First-principles data

Compound  Case  Theory  Remark  Result
amorphous MoO3 with 4.1 OH per nm² (a model of molybdenum's native oxide)  reaction [C2H3O2]* + MoCl5 → Cl* + [C2H3O2]MoCl4* at a full inhibitor layer of acetic acid (bound by AcOH + OH* → C2H3O2* + H2O; 4.1 per nm²), less one molecule per cell,, 1.46 nm² cell, gas at 10 Pa  transition-state theory on rev-vdW-DF2//r²SCAN+rVV10  not checked against measurements; an unconfirmed saddle; one patch of a glass that a learned potential made; the reference layer relaxed to a lower form; with estimated vibrations  log10 of the rate constant from the adsorbed state in s⁻¹ at 400 °C 3.0
hydroxylated wurtzite ZnO(0001), with 5.6 bridging OH per nm²  tricarbonyl(trimethylenemethane)ruthenium adsorbed on a full inhibitor layer of (dimethylamino)trimethylsilane (bound by SiMe3(NMe2) + H* → SiC3H9* + C2H7N; 2.8 per nm²), less one molecule per cell,, 1.44 nm² cell  r²SCAN+rVV10  the polar slab has an unscreened field  minimum interatomic distance between O of the adsorbed molecule and H of the substrate surface 2.29 Å; Ru height of the precursor above the pristine layer's top heavy atom 0.9 Å; net QTAIM (Bader) charge of the adsorbed species -0.04 e
hydroxylated monoclinic HfO2(-111) surface with 2.3 terminal and 2.3 bridging OH groups per nm²  (cyclopentadienyl)tris(dimethylamido)hafnium adsorbed, at a gas pressure of 10 Pa, in a 1.31 nm² simulation cell  transition-state theory on r²SCAN+rVV10  not checked against measurements  log₁₀ of the equilibrium fractional surface coverage of the undissociated molecule at 250 °C, reactions excluded -5.2
NH2/NH-terminated amorphous Si3N4 (4.3 NH2/nm², 4.3 NH/nm²)  reaction [C6H5O]* + Ru(EtCp)2 → EtCp* + [C6H5O]Ru(EtCp) (Ru(EtCp)2 = bis(ethylcyclopentadienyl)ruthenium) at a full inhibitor layer of phenol (bound by phenol → C6H5O* + H*; 1.7 per nm²), less one molecule per cell,, supercell area of 1.16 nm²  optB88-vdW//r²SCAN+rVV10  not checked against measurements; from a constrained structure, not a true saddle; its edge-sharing tetrahedra may be unusually reactive; one patch of a glass that a learned potential made; the slab has a lower form  ΔE‡ relative to the separated reactants 3.85 eV; transition-state energy relative to the adsorbed state 5.35 eV
a-WO3 with 4.1 OH/nm² (W native oxide model)  bis(ethylbenzene)molybdenum adsorbed, at a gas pressure of 10 Pa, in a 1.46 nm² simulation cell  transition-state theory on HSE06-D3(BJ)//r²SCAN+rVV10  not checked against measurements; an electron probably moves on adsorption; its electronic state is in doubt; one patch of a glass that a learned potential made; the adsorbed molecule is an ion  log₁₀ of the equilibrium fractional surface coverage of the undissociated molecule at 250 °C, reactions excluded -1.0
model of the native oxide film on cobalt, wurtzite CoO(0001) with bridging OH at a surface density of 5.7 nm⁻²  reaction [C4H9S]* + MoCl5 → Cl* + [C4H9S]MoCl4 at a full inhibitor layer of butanethiol (bound by BuSH + OH* → C4H9S* + H2O; 5.7 per nm²), at a gas pressure of 10 Pa, in a 1.40 nm² simulation cell  transition-state theory on r²SCAN+rVV10  not checked against measurements; from a constrained structure, not a true saddle; in the adsorbed product the ligand only bridges to the surface; its electronic state is in doubt; other bonds change too; the separated products may be too high; the top may be a constrained point on the way into the layer; with estimated vibrations  log10 of the site-normalized net reaction rate in s⁻¹ at 250 °C, with competing channels neglected -15.9; log10 of the site-normalized net reaction rate in s⁻¹ at 400 °C, with competing channels neglected -12.5; log10 of the site-normalized net reaction rate in s⁻¹ at 550 °C, with competing channels neglected -10.4
W(110) (clean surface)  reaction Ta(NtBu)(NMe2)3 → Ta(NtBu)(NMe2)2* + NMe2* (Ta(NtBu)(NMe2)3 = (tert-butylimido)tris(dimethylamido)tantalum) at a full inhibitor layer of aniline (bound by aniline → C6H6N* + ½ H2; 2.7 per nm²), less one molecule per cell,, at a gas pressure of 10 Pa, in a 1.48 nm² simulation cell  transition-state theory on optB88-vdW//r²SCAN+rVV10  not checked against measurements; its electronic state is in doubt; with estimated vibrations  log10 of the rate constant from the adsorbed state in s⁻¹ at 250 °C -0.7
bare TaN(100), cubic phase, distorted  reaction Ru(dmbd)(CO)3 → C9H9O3Ru* + H* (by C-H scission, on the surface's metal atoms; Ru(dmbd)(CO)3 = tricarbonyl(2,3-dimethylbutadiene)ruthenium), supercell area of 1.54 nm²  rev-vdW-DF2//r²SCAN+rVV10  not checked against measurements; a structure isn't fully relaxed; its electronic state is in doubt; other bonds change too; the ideal slab's distortion is peculiar to this cell  final-state energy with products adsorbed, relative to reactants at infinite separation -2.67 eV
Cu(111) (clean surface)  inhibitor layer of diethyl disulfide (bound by Et2S2 → 2 C2H5S*), supercell area of 1.48 nm²  optB88-vdW//r²SCAN+rVV10  r2SCAN+rVV10 missed its lab check on layers' densities and losses  reaction energy per added molecule from 0 to 0.7 per nm² -2.30 eV
methylated a-SiO2 representing SiOCH, with surface densities of 2.8 nm⁻² for Si-CH3 and 1.4 nm⁻² for OH  reaction O-H* + Si(NCO)4 → O-Si(NCO)3* + HNCO, at a gas pressure of 10 Pa, in a 1.45 nm² simulation cell  transition-state theory on HSE06-D3(BJ)//r²SCAN+rVV10  not checked against measurements; one patch of a glass that a learned potential made; the slab may have a lower form  kB T² d ln k_des/dT for the gaseous product at 250 °C 0.37 eV; log10 k_des (k_des in s⁻¹) for the gaseous product at 250 °C 11.8
bare Ru(0001)  tricarbonyl(trimethylenemethane)ruthenium adsorbed on a full inhibitor layer of (tert-butyl)(dimethylamino)dimethylsilane (bound by SiMe2(tBu)(NMe2) → SiC8H20N* + ½ H2; 1.9 per nm²), less one molecule per cell,, 1.57 nm² cell, gas at 10 Pa  transition-state theory on optB88-vdW//r²SCAN+rVV10  not checked against measurements; with estimated vibrations  log₁₀ of the equilibrium fractional surface coverage of the undissociated molecule at 250 °C, reactions excluded 0.0
bare TiN(100)  reaction [C2H3O2]* + Ru(EtCp)(NC4H4) → EtCp* + [C2H3O2]Ru(NC4H4)* (Ru(EtCp)(NC4H4) = (ethylcyclopentadienyl)(pyrrolyl)ruthenium) at a full inhibitor layer of acetic acid (bound by AcOH → C2H3O2* + ½ H2; 5.6 per nm²), 1.78 nm² cell, gas at 10 Pa  transition-state theory on optB88-vdW//r²SCAN+rVV10  not checked against measurements; from a constrained structure, not a true saddle; its electronic state is in doubt; the final products' energy is unknown; with estimated vibrations  log10 of the site-normalized net reaction rate in s⁻¹ at 150 °C, with competing channels neglected -54.0; log10 of the site-normalized net reaction rate in s⁻¹ at 250 °C, with competing channels neglected -43.9; log10 of the site-normalized net reaction rate in s⁻¹ at 350 °C, with competing channels neglected -37.0